DFT results

crystal	symmetry	system	method	remark	cell spin magnetic moment [Bohr magnetons]	largest local magnetic moment (spin contribution) [Bohr magnetons]
CuGa5O8	F-43m	S substituting for O (next to 4 Ga), 1 in 16	hybrid DFT (HSE06)	-	0.000	0.000
K2LiNiF6	Fm-3m	Rb on the K site, substituted fraction x = 1/6	HISS	-	3	0.859
CaV2O5	P21/m	Li substituting for Ca, 1 in 4	DFT (r2SCAN)	doubtful	0.005	0.763
AgCuCdSiS4	I-4	Sb substituting for S, 1 in 16	DFT (r2SCAN)	doubtful	0.333	0.065
BiIO3Te	#14	lead substituting for bismuth (Pb_Bi), substitution level 1/4	DFT (LDA)	doubtful	0.426	0.097
LiNbO2	P63/mmc	Sb substituting for Li, 1 in 8	DFT (PBEsol)	-	2	0.478
silver tetracyanoborate (AgBC4N4)	#215	zirconium substituting for silver (Zr_Ag), substitution level 1/4	DFT (LDA)	-	1	0.483
Ca2CdI6	#12	neutral vacancy on the iodine sublattice (V_I) (next to 2 Ca and 1 Cd), 27-atom simulation cell	rVV10	doubtful	0.500	0.154